Simulation summary

- AlGa₇Se₆S₂ (space group P3m1), neutral V_Se defect (site 6 of 6), 48-atom cell, chemical potentials of the pure elements: DFT (LDA) (remark: doubtful: it includes the strain energy of another functional's geometry) formation enthalpy 2.84 eV
- V₂Zr₃C₅ (space group R3̄m): WC electronic DOS in a window of about ±0.4 eV centered on the Fermi energy 0.391 states/eV per atom
- (0 1 0)-oriented Zr₈CN₂ surface (space group C2/m), 11.5 Å thick film: DFT-PBEsol electronic DOS in a window of about ±0.2 eV centered on the Fermi energy 0.882 states/eV per atom
- Al₄NiPt₂Ir (space group Fmm2): DFT (r2SCAN) calculated Eg 0.00 eV
- Mo₂W₂NbS₁₀ (space group Cm), 2D slab, 2 layers thick: r2SCAN+D3(BJ) mean nearest-neighbour (NN) spacing 2.405 Å, out-of-plane distance between the outermost atoms 9.184 Å, average spacing between neighboring layers 6.054 Å
- Al₂Ru₃Ti, (010)-oriented slab, approximately 13 Å thick, {110} in cubic notation: HSE03 calculated Eg 0.00 eV
- (112̄0)-oriented ThNa₂F₆ surface (space group P3̄1m), 11.3 Å thick film: HSE12+SOC calculated Eg 8.75 eV
- anti-CdI2-type Ta₂C, Na_Ta defect, 1 out of 18: AM05 (remark: doubtful: it includes the strain energy of another functional's geometry) energy of substitution 4.85 eV